rhombohedral Sn2CdMgO6 (space group #146) was studied in DFT-PBE, where its lowest optical phonon frequency at Γ (imaginary shown as negative) equals 111.0 1/cm.